DFT results

We ran PBEsol on Cs3AgO (#194) and found that its bulk modulus is 8 GPa.
We ran rVV10 on Sn2Se3 (tin sesquiselenide) (#164) and found that its bulk modulus is 41 GPa.
When Zr2Ti2PdAu (I-4m2) is calculated with PBEsol, the bulk modulus is 139 GPa.
We ran rev-vdW-DF2 on AlSiS3 (#162) and found that its bulk modulus is 41 GPa.
When Bi2Sb2SeTe5 (#10) is calculated with PET-OMat-S+D3(BJ) (machine-learned potential), the bulk modulus is 39 GPa.
When NbMoCr3C2 (#8) is calculated with PBEsol, the bulk modulus is 308 GPa.
We ran PBEsol on SrRu2GeAs (#107) and found that its bulk modulus is 98 GPa.
We ran PBEsol on NbV4Pt5 (#123) and found that its bulk modulus is 266 GPa.
We ran PBEsol on MoNi2Zn (#123) and found that its bulk modulus is 210 GPa.
We ran r2SCAN on Zr4Au4AlGa3 (#215) and found that its bulk modulus is 128 GPa.
When Cd3SbBr3 (#221) is calculated with PBEsol, the bulk modulus is 47 GPa.
We ran MACE-MPA-0 (machine-learned potential) on Hf3ZrCN2 (#160) and found that its bulk modulus is 214 GPa.
We ran HSE06 on MgZnGaPN4 (#7) and found that its bulk modulus is 185 GPa.
We ran MACE-MPA-0 (machine-learned potential) on V2Ru (#164) and found that its bulk modulus is 246 GPa.
We ran PET-MAD-S 1.6 (machine-learned potential) on HgAl2Se2 (#12) and found that its bulk modulus is 18 GPa.
When Rb3KGa4H4 (#6) is calculated with SevenNet-l3i5+D3(BJ) (machine-learned potential), the bulk modulus is 31 GPa.
We ran PBEsol on FrMnBr3 (#194) (remark: not the ground state) and found that its bulk modulus is 15 GPa.
When Sc3ZnO (#221) is calculated with r2SCAN, the bulk modulus is 109 GPa.
We ran MACE-MPA-0 (machine-learned potential) on Sr4Ni4SbAs3N2 (P1) and found that its bulk modulus is 49 GPa.
When RuPtNi3Al5 (#99) is calculated with PET-OMat-S (machine-learned potential), the bulk modulus is 169 GPa.
We ran PET-OMAD-S (machine-learned potential) on Sr3CaN2H2 (#166) and found that its bulk modulus is 46 GPa.
We ran EAM (force field) on TaTiNi10 (C2/m) and found that its bulk modulus is 179 GPa.
When In2Ga2Al2AsSb5 (P1) is calculated with MACE-MPA-0 (machine-learned potential), the bulk modulus is 48 GPa.
When Mo3W (#225) is calculated with EAM (force field), the bulk modulus is 300 GPa.
When W2Mo8AlNi (#2) is calculated with EAM (force field), the bulk modulus is 220 GPa.
When NbMo2 (Fd-3m) is calculated with PET-OMat-S (machine-learned potential), the bulk modulus is 209 GPa.
When In2Ga3P4As (#44) is calculated with MACE-MPA-0 (machine-learned potential), the bulk modulus is 72 GPa.
When Mo4Mn5CrFe2 (#12) is calculated with PBEsol, the bulk modulus is 304 GPa.
We ran MACE-MPA-0 (machine-learned potential) on Sc2PdAu (P4/mmm) and found that its bulk modulus is 87 GPa.
When Na2YScSe4 (#10) is calculated with PBEsol, the bulk modulus is 44 GPa.
When CuAu3Ag2In4Sn2 (#42) is calculated with PET-OMAD-S (machine-learned potential), the bulk modulus is 74 GPa.
When CaNi2Cu4 (#139) is calculated with MACE-MPA-0 (machine-learned potential), the bulk modulus is 104 GPa.